Nb5Te8 [P2/m] / r2SCAN+rVV10 / formation energy -0.53 eV per atom
TaRe2C [I4/mmm], (1 1 2) face / r2SCAN / surface energy 2.81 J/m²